crystal, space group, case, method, calculated electronic band gap [eV]
Cs2RbTlPd2S4, Cm, -, HSE06, 2.23
ordered In1.25Ga0.25Al0.5O3, P1, -, HSE06, 3.47
MgGeAs2, I-42d, -, r2SCAN+rVV10, 1.26
Tl3VSe4, I-43m, +3% biaxial strain in the (111) plane, HISS, 2.54
pyrite-type GeN2, Pa-3, at 15 GPa, TASK, 3.94
HfAg2, P4/nmm, at 7.5 GPa, TM, 0.00
AcAg2BSe4, I222, -, GGA-PBEsol, 0.00
NiAuIn4, P4/mmm, -, LDA, 0.00
TiCu7, Fm-3m, -, PBEsol+SOC, 0.00
BaCaZn, P4/nmm, -, HSEsol+SOC, 0.00
YHf2Al6, P6/mmm, -, HISS, 0.00
BaAlAu2Ga, I-4m2, -, HSE12, 0.00
ordered SnS1.5Se0.5, P3m1, -, optB86b-vdW, 0.00
C15 TiCo2, -, +5.4% shear strain between [001] and [110], r2SCAN+rVV10, 0.00
ordered Zn0.5Cd0.5Se0.75Te0.25, Pm, -, MVS, 1.52
Na2SnTeO6, R-3, -, CAM-B3LYP+SOC, 5.96